Calculated properties

According to r2SCAN meta-GGA, CaMgZr2N4 (P2/m, #10) has a ΔH_f of -1.65 eV per atom. At the Boltzmann equation in r2SCAN level, CsScO2 (Pna21) (temperature: 300) shows a directionally averaged lattice contribution to the thermal conductivity at room temperature (DFT, r2SCAN) of 1.21 W/m·K, a κ_lat along the lowest-conductivity axis (T = 300 K, BTE, r²SCAN) of 1.14 W/m·K, a max-to-min anisotropy ratio of the phonon thermal conductivity at room temperature from r²SCAN BTE calculations of 1.12, a mean relative phonon linewidth at room temperature (BTE, r2SCAN) of 7.5 % and a Wigner coherence term as a fraction of the total lattice thermal conductivity at room temperature (r2SCAN, Boltzmann transport) of 42 %. According to HSE06 hybrid DFT, Ti3Sn4Ge2F24 (P21/c, #14) has a calculated electronic band gap of 4.01 eV. At the r2SCAN meta-GGA level, LiAlF4 (F-43m, #216) shows an average volume per atom of 22.4 A^3/atom.